DFT results

* wurtzite Zn0.67Mg0.33O with La on 8.33% of the cation sites and compensating vacancies on 4.17% of the cation sites, stress-free, one quasi-random Zn26Mg16La4O48 cell: HSE06 (remark: not checked against measurements) √(C33^D/ρ) 6.11 km/s
* wurtzite AlN with Sr on 25% of the cation sites and Zr on 25% of the cation sites, stress-free, one quasi-random Al24Sr12Zr12N48 cell: PBEsol √(C33^D/ρ) 5.95 km/s
* Er-substituted wurtzite AlN (41.7% cation-site substitution), stress-free, one quasi-random Al28Er20N48 cell: r2SCAN+rVV10 √(C33^D/ρ) 6.17 km/s
* wurtzite ZnO with Hf on 2.08% of the cation sites and compensating vacancies on 2.08% of the cation sites, stress-free, one quasi-random Zn46HfO48 cell: HSE06 (remark: not checked against measurements) √(C33^D/ρ) 6.07 km/s
* La-substituted wurtzite AlN (4.17% cation-site substitution), stress-free, one quasi-random Al46La2N48 cell: LDA √(C33^D/ρ) 10.23 km/s
* wz-Al0.67Sc0.33N with O impurities on 6.25% of anion lattice sites, compensated by vacancies on 2.08% of cation lattice sites, stress-free, one quasi-random Al31Sc16N45O3 cell: r²SCAN √(C33^D/ρ) 8.73 km/s
* wurtzite AlN with 12.5% Li and 12.5% Ta on the cation sublattice, stress-free, one quasi-random Al36Li6Ta6N48 cell: r²SCAN (remark: the gap is narrow, which makes responses unsure) √(C33^D/ρ) 7.08 km/s
* wurtzite Ga0.75Sc0.25N with Gd on 2.08% of the cation sites, stress-free, one quasi-random Ga35Sc12GdN48 cell: HSE06 (remark: not checked against measurements) √(C33^D/ρ) 7.25 km/s
* La-substituted wurtzite GaN (33.3% cation-site substitution), (0001) film at 0% biaxial strain, one quasi-random Ga32La16N48 cell: LDA (remark: not checked against measurements) √(C33^D/ρ) 5.85 km/s
* wurtzite AlN with 8.33% Ca and 8.33% Hf on the cation sublattice, (0001) film at -3% biaxial strain, one quasi-random Al40Ca4Hf4N48 cell: LDA (remark: not checked against measurements) √(C33^D/ρ) 9.28 km/s
* ZnO:S (wurtzite, 4.17% of anion sites substituted), stress-free, Zn48O46S2 cell: HSE06 (remark: not checked against measurements) √(C33^D/ρ) 6.43 km/s
* Y-substituted wurtzite GaN (33.3% cation-site substitution), (0001) film at +2% biaxial strain, one quasi-random Ga32Y16N48 cell: r²SCAN (remark: not checked against measurements) √(C33^D/ρ) 6.46 km/s